First-principles data

a fit to the RPA's screening (on r2SCAN's bands) run on quicklime finished: screening parameter μ = 1.44 Å⁻¹
r2SCAN+rVV10 run on CaPb3 (space group #221) finished: ρ_calc = 9.46 g/cm^3, energy of cohesion = 3.29 eV atom⁻¹, density of states at the Fermi level = 0.25 per eV per atom
DFT (r2SCAN) run on YCuIn (space group #189) finished: ρ_calc = 7.07 g/cm^3, energy relative to competing phases = -34 meV per atom, energy of cohesion = 3.97 eV atom⁻¹, density of states at the Fermi level = 0.45 per eV per atom
VASP (mBJ) run on 1.05 µm, 1×10¹⁵ cm⁻³ doped Al3InP4 layer finished: reverse breakdown voltage V_BR = 76.1 V, impact ionisation threshold for electrons = 3.56 eV, electron drift velocity v_d at breakdown = 0.626 10⁷ cm/s
DFT (r2SCAN) run on UPS (space group #129) finished: formation energy from the elements = -1.48 eV atom⁻¹
VASP (r2SCAN) run on strained Si:Bi ([Bi] = 5×10¹⁶ cm⁻³, ε = −0.2%) finished: E_bind = 50.3 meV, rms radius r_rms = 2.30 nm, carrier freeze-out point = 135 K
DFT (r2SCAN) run on 2H-lead(II) iodide finished: ε_∞ (r2SCAN) = 5.66 [experiment: electronic permittivity 6.1 (2H, in the basal plane)]
RPBE run on Ni7Cd2B7 (space group #63), compare: mixture finished: RPBE equilibrium volume = 10.03 Å³/atom, E_form (GGA-RPBE) = -0.167 eV atom⁻¹
HSE (33% exact exchange) defect energies in mass action run on GaAs:Be (40% AlAs, [Be] = 10^19 cm⁻³, growth temperature 900 °C, anion share 0.7) finished: log₁₀ of the valence-band hole concentration in cm⁻³ = 19.00, supersaturation of the dopant = -0.316 eV
a calculation of the electrons' pair interaction (RPA screening on LDA's bands) run on CuZnS2 (space group #115) finished: electron-electron repulsion parameter μ = 0.32
Our DFT code (PBEsol) run on Si: silicon with 1 Pt and 3 H added, in charge state +1, structure 5f8b08 finished: energy relative to the starting structure = -0.23 eV
DFT (r2SCAN) run on Pr2Ni2Sn (space group #71) finished: volume = 21.8 Å³/atom